CrGeRuO$_6$ [P4$_2$nm, #102] by r2SCAN+U => electron DOS mass m$_{de}$ 2.7 m₀, effective DOS N$_c$ (T = 300 K) 1.1e+20 cm^-3, E(next same-spin CB) − E(lowest CB) 0.16 eV, energy of the opposite-spin conduction band minimum above the CBM 1.92 eV, effective mass of a hole (m*$_h$) 2.3 m₀, hole density-of-states effective mass 4.8 m₀
Na2CrNpO6 [P21/c] by r2SCAN+U => V$_{zz}$ at the Na nucleus -0.62 ×10²¹ V/m², η of the EFG at Na 0.56, magnitude of the Na quadrupole coupling constant 1.57 MHz, highest NQR transition frequency for Na 0.824 MHz, V$_{zz}$ at the Cr nucleus -0.21 ×10²¹ V/m², η of the EFG at Cr 0.80
CaMgRh [Imma] by DFT (r2SCAN) => resistivity × MFP, worst axis 20.2 ×10⁻¹⁶ Ω m²
Zr$_2$SrBa$_2$O$_7$ [I4/mmm, #139] by DFT (r2SCAN) => B/G 1.86, longitudinal sound velocity 6.25 km/s, shear-wave speed c$_s$ 3.49 km/s, average sound speed v$_{avg}$ 3.89 km/s, Debye temperature 462 K, minimum lattice thermal conductivity κ$_{min}$ 1.2 W/m·K
LaPdPtZn2 [Imm2] by DFT (r2SCAN) => absorption cross section per particle volume (C$_{abs}$/V) for a small sphere immersed in water, 400 to 700 nm 20 μm²/μm³, absorption cross section per particle volume (C$_{abs}$/V) for a small sphere immersed in water, 700 to 1350 nm 5.1 μm²/μm³
ordered LiMgRhIn$_{0.5}$Ga$_{0.5}$ [P$\bar{4}$m2, #115] by DFT (r2SCAN) => L* 82, CIELAB a* -1, CIELAB b* 7, CIE 1976 a,b chroma 7
Mo$_2$InScO$_8$ [P$\bar{3}$m1, #164] by hybrid DFT (HSE06) => calculated smallest valence-to-conduction band separation at the same k-point 3.75 eV, calculated band gap with SOC 3.71 eV
Fe$_3$Cr [Pm$\bar{3}$n, #223] by DFT (r2SCAN) => electron occupation of the 3d subshell per chromium atom 5.2, mean energy of the filled chromium 3d states measured from the Fermi level -2.64 eV, electron occupation of the 3d subshell per iron atom 6.7, mean energy of the filled iron 3d states measured from the Fermi level -2.96 eV
Ga$_3$Pt$_4$Sr$_2$Ge [P$\bar{4}$m2, #115] by DFT (r2SCAN) => average Bader volume per Sr atom 17.7 Å^3, average Bader volume per Pt atom 25.4 Å^3, average Bader volume per Ga atom 14.6 Å^3, average Bader volume per Ge atom 17.0 Å^3
U$_2$Ba$_3$P$_2$O$_5$ [I4/mmm, #139] by DFT (r2SCAN) => E$_f$ -2.74 eV/atom
AlPdTe$_2$ [R3m, #160] by r2SCAN+rVV10 => PDOS(E$_F$) of palladium 4d orbitals per eV per atom of Pd 0.29, PDOS(E$_F$) of aluminum 3p orbitals per eV per atom of Al 0.055, PDOS(E$_F$) of tellurium 5s orbitals per eV per atom of Te 0.010, PDOS(E$_F$) of tellurium 5p orbitals per eV per atom of Te 0.60
Ta3Fe3N [Fd-3m] by DFT (r2SCAN) (remark: metallic, and in good metals electrons carry most of the heat) => B/G 1.89, longitudinal sound velocity 5.64 km/s, shear-wave speed c$_s$ 3.14 km/s, average sound speed v$_{avg}$ 3.50 km/s, Debye temperature 441 K, minimum lattice thermal conductivity κ$_{min}$ 1.2 W/m·K
NiAu2Zn2 [C2/m] by DFT (r2SCAN) => imaginary part of the dielectric constant due to interband transitions at 0.5 eV 36, imaginary part of the dielectric constant due to interband transitions at 0.75 eV 23, imaginary part of the dielectric constant due to interband transitions at 1 eV 18, imaginary part of the dielectric constant due to interband transitions at 1.25 eV 18, imaginary part of the dielectric constant due to interband transitions at 1.5 eV 20, imaginary part of the dielectric constant due to interband transitions at 2 eV 20
Mn$_2$Sc$_3$Ge$_3$ [P6$_3$/mcm, #193] by DFT (r2SCAN) => nearest-neighbour Sc–Ge distance 2.72 Å, minimum Mn–Mn interatomic distance 2.74 Å
Ga$_3$NiY [Pnma, #62] by DFT (r2SCAN) => imaginary part of the dielectric constant due to interband transitions at 3 eV 18, imaginary part of the dielectric constant due to interband transitions at 5 eV 9.4
ErCu3O8Se2Cl [Pmmn, no. 59] by DFT (r2SCAN) => bulk modulus B$_0$ 98 GPa